Calculated properties

Calculations on 2H-MnBaO3 [P6_3/mmc, #194] with DFT-HSE06 yield a calculated energy gap of 3.94 eV.
With r²SCAN+U, we obtain for NiSrO3 [Pbca, #61] a calculated energy gap of 1.98 eV.
Calculations on ordered InTe0.25Se0.75 [R3m, #160] with DFT-HSE06 yield a calculated energy gap of 1.10 eV.
Calculations on V2O5·3H2O [P1, #1] with DFT-HSE06 yield a calculated energy gap of 3.05 eV.
Calculations on Sr2InRuO6 [P21/c] with DFT-HSE06 yield a calculated energy gap of 2.63 eV.
Calculations on Si39BC39As [P1, #1] with DFT-HSE06 yield a calculated energy gap of 2.84 eV.
Calculations on ordered MgSn0.5Si0.5P2 [I-4, #82] with DFT-HSE06 yield a calculated energy gap of 2.32 eV.
Calculations on AcNa2F5 [Cmcm, #63] with PBE0 yield a calculated energy gap of 8.92 eV.
Calculations on Ca3Ge4S7 [R3, #146] with DFT-HSE06 yield a calculated energy gap of 2.35 eV.
With DFT-HSE06, we obtain for TiZn4Ge2SiN8 [P2, #3] a calculated energy gap of 3.79 eV.
With r²SCAN+U, we obtain for W2Bi4TeO15 [P1, #1] a calculated energy gap of 2.55 eV.
With DFT-HSE06, we obtain for AlPrBaO4 [P2_12_12_1, #19] (remark: 4f levels left out) a calculated energy gap of 5.89 eV.
Calculations on Hg2AgYCaSrO6 [P2_1/m, #11] with DFT-HSE06 yield a calculated energy gap of 2.93 eV.
With DFT-r2SCAN, we obtain for InCo2CuS4 [I-42m, #121] a calculated energy gap of 1.08 eV.
Calculations on Al2Rh3Ti [P4/nmm, #129] with DFT-r2SCAN yield a calculated energy gap of 0.00 eV.
With DFT-HSE06, we obtain for CuLuSe2 [P3m1, #156] a calculated energy gap of 2.09 eV.
Calculations on ordered ZnTe0.2S0.8 [I-4, #82] with DFT-r2SCAN yield a calculated energy gap of 2.36 eV.
Calculations on SrTi4As6O24 [R-3, #148] with DFT-HSE06 yield a calculated energy gap of 4.88 eV.
Calculations on InMg8Te6Se3 [P1, #1] with HSEsol yield a calculated energy gap of 1.31 eV.
Calculations on AgBaPoF [P4/nmm, #129] (start: HSE06) with G₀W₀@HSE06 with spin-orbit coupling yield a calculated energy gap of 1.53 eV.
With DFT-HSE06, we obtain for Hf2Ag5F13 [P-1, #2] a calculated energy gap of 3.35 eV.
With DFT-HSE06, we obtain for R-Nb2O5 a calculated energy gap of 3.86 eV. In experiments on Nb2O5 (phase not stated), the band gap is 3.49 eV.
Calculations on KNbO2 [Cm] with DFT-HSE06 yield a calculated energy gap of 1.91 eV.
Calculations on Sr3NaSbO6 [C2, #5] with DFT-HSE06 yield a calculated energy gap of 3.95 eV.